Q: What does r2SCAN meta-GGA give for an O atom (bonded to 1 In, 1 Ga and 1 Zn; 2.62 Å from the defect) at an O vacancy (charge +2; the missing O was bonded to 2 In and 2 Zn; nearest metals In at 2.0 Å, In at 2.2 Å, Zn at 2.7 Å, Zn at 3.2 Å and Zn at 3.7 Å) in amorphous indium gallium zinc oxide with an atomic ratio of In:Ga:Zn = 1:3:2 (remark: such values missed their lab check; a learned potential made the glass)?
A: The quadrupole coupling C_Q of ¹⁷O is 6.04 MHz and the field-gradient asymmetry η is 0.85.

Task: estimate the LAK on r²SCAN geometries result for an O atom (bonded to 1 In and 2 Ga at 1.81 to 2.12 Å) in amorphous indium gallium oxide with an atomic In:Ga ratio of 1:2 (melt-quench model no. 1, without defects) (remark: such values missed their lab check; a learned potential made the glass).
Answer: quadrupole coupling C_Q of ¹⁷O 5.00 MHz